First-principles data

1. CHCOH adsorbed on Rh(100): rev-vdW-DF2 (remark: this method missed its lab check on binding energies) Gibbs adsorption energy within the harmonic approximation at 200 °C and 10 Pa -2.62 eV, Gibbs adsorption energy within the harmonic approximation at 300 °C and 10 Pa -2.34 eV, Gibbs adsorption energy within the harmonic approximation at 400 °C and 10 Pa -2.06 eV
2. YAl<sub>3</sub>N<sub>4</sub> (Cm), Rh<sub>Y</sub> center, ordered alloy: r2SCAN with HSE06 band edges (remark: a charge may not be stable) minimum stable charge q<sub>min</sub> -3 e